DFT results

Crystal  Space group  System  Method  Result  measured
trisilicon tetranitride  P6/m  -  hybrid DFT (HSE06)  calculated band gap E_g 4.4 eV  Si3N4 (amorphous): band gap 5.0 eV (stoichiometric)
Mg3Ga3N5  P2/m  (001) surface plane  DFT (r2SCAN)  ionization energy 3.7 eV  -
CuSc16Ti14N28  P2/m  -  DFT (r2SCAN)  volumetric mass density 4.82 g cm⁻³; cohesion energy 6.50 eV per atom; density of states at the Fermi energy 0.203 per eV per atom  -
Cu6Al19S32  P-42m  (101) surface plane  DFT (r2SCAN)  surface energy per unit area 0.6 J m⁻²  -